First-principles data

* magnesium diiodide (Fd-3m): HSE06 hybrid DFT calculated least direct gap 4.22 eV
* calcium metatantalate (Pmc2_1): HSE06 hybrid DFT calculated least direct gap 4.57 eV
* TlTaN2 (I-42d): HSE06 hybrid DFT calculated least direct gap 2.40 eV
* Li2BaSrH6 (Fm-3m): HSE06 hybrid DFT calculated least direct gap 3.06 eV
* Mn3Fe2Se6 (C222): HSE06 hybrid DFT calculated least direct gap 1.51 eV
* Cs2TlGaH6 (Fm-3m): HSE06 hybrid DFT calculated least direct gap 2.06 eV
* BeB7 (Cm): r²SCAN+rVV10 calculated least direct gap 1.57 eV
* BeAlBO4 (Pc): HSE06 hybrid DFT calculated least direct gap 8.06 eV, density 3.08 g/cm³, energy above competing phases 49 meV/atom
* MgHfS2 (P6_3/mmc): HSE06 hybrid DFT calculated least direct gap 0.72 eV
* Li4SbS2Br3 (P2_1/m): HSE06 hybrid DFT calculated least direct gap 2.68 eV
* KCuMoS4 (I-4): HSE06 hybrid DFT calculated least direct gap 2.45 eV
* orthorhombic palladium disulfide: HSE06 hybrid DFT calculated least direct gap 1.73 eV
* Li3TlSnSe4 (P-42m): r2SCAN meta-GGA calculated least direct gap 1.29 eV
* La6OsI10 (P-1): HSE06 hybrid DFT calculated least direct gap 0.78 eV
* Sr2GdAlO5 (Ima2): HSE06 hybrid DFT calculated least direct gap 5.61 eV
* Na2BaSnTe4 (I-42m): HSEsol calculated least direct gap 1.14 eV, density 5.16 g/cm³, energy above competing phases -13 meV/atom